Calculated properties

## type-I clathrate Na$_{4}$Si$_{23}$
r2SCAN, Reuss's bound at 300 K results
Reuss bulk modulus at 300 K by r2SCAN: 79.7 GPa

## FeSiB in C2/m
r2SCAN, Reuss's bound at 300 K results
Reuss bulk modulus at 300 K by r2SCAN: 201.0 GPa